First-principles data

WTe₃ (P2₁/c) / r2SCAN+rVV10 / nearest neighbours (W–Te) 2.65 Å
Tl₂PbIn₂I₆ (C2/m) / r2SCAN+rVV10 / nearest neighbours (Pb–I) 3.23 Å / nearest neighbours (In–I) 3.42 Å / nearest neighbours (Tl–I) 3.43 Å
TiNb3C2As2 (P3m1) / r2SCAN / nearest neighbours (Ti–C) 2.19 Å / nearest neighbours (Nb–C) 2.22 Å / nearest neighbours (Ti–As) 2.62 Å / nearest neighbours (Nb–As) 2.65 Å
YMgCu (P-62m) / r2SCAN / nearest neighbours (Mg–Cu) 2.69 Å / nearest neighbours (Y–Cu) 3.01 Å
Sc₂TaWC₄ (P2/m) / r2SCAN / nearest neighbours (W–C) 2.18 Å / nearest neighbours (Ta–C) 2.21 Å / nearest neighbours (Sc–C) 2.29 Å
NiP₃O₉ (P-1) / r2SCAN+U / nearest neighbours (P–O) 1.46 Å / nearest neighbours (Ni–O) 1.99 Å
KNi(SO4)2 (P-3) / r2SCAN+U / nearest neighbours (S–O) 1.46 Å / nearest neighbours (Ni–O) 1.99 Å / nearest neighbours (K–O) 2.87 Å
Sr₃Ti₂TaO₉ (P-3m1) / r2SCAN+U / nearest neighbours (Ti–O) 1.95 Å / nearest neighbours (Ta–O) 1.98 Å / nearest neighbours (Sr–O) 2.77 Å